hybrid DFT (HSE06) gives Ho6TaO12 (holmium tantalum oxide) (space group R-3) (remark: 4f levels left out) a calculated band gap of 1.62 eV.
DFT (r2SCAN) predicts that BaMnS2 (barium manganese sulfide) (space group Pnma) has a calculated band gap of 2.07 eV.
hybrid DFT (HSE06) predicts that Cs2ZrCl4F2 (space group C2/m) has a calculated band gap of 5.09 eV.
DD-RSH-CAM with spin-orbit coupling gives AgZnInTe3 (silver zinc indium telluride) (space group I-42d) a calculated band gap of 1.32 eV.
hybrid DFT (HSE06) gives lead bismuth oxybromide (space group I4mm) a calculated band gap of 2.69 eV. Experimentally, PbBiO2Br (anti-ThCr2Si2 type) has a band gap of 2.47 eV.
vdW-DF3-opt2 predicts that GaGeSe (space group R-3m) has a calculated band gap of 0.00 eV.
r²SCAN+rVV10 gives Fe5Al6 (space group I4/mmm) a calculated band gap of 0.00 eV.
DD-RSH-CAM with spin-orbit coupling predicts that zinc blende calcium monoselenide has a calculated band gap of 5.10 eV. Experimentally, CaSe (NaCl structure, Fm-3m) has a band gap of 3.85 eV (2 K, indirect, X-Gamma).